At the HSE12 level, the (010) surface of PbSnSTe (P21/m) (8.6 Å film) shows an electron affinity of 3.30 eV. At the HSE level, an yttrium substitutional on hafnium in ScHfP2 (I4_1/amd) (1 in 8) shows a substitution energy of -0.80 eV. According to vdW-DF-cx, a lead substitutional on molybdenum (6-fold site) in WMo9Ge6 (C2) (1 in 18) (remark: doubtful: it includes the strain energy of another functional's geometry) has a substitution energy of 4.30 eV. According to r²SCAN, FeCoPd6 (P4/mmm) has a lattice constant a of 3.848 Å and a lattice constant c of 7.763 Å.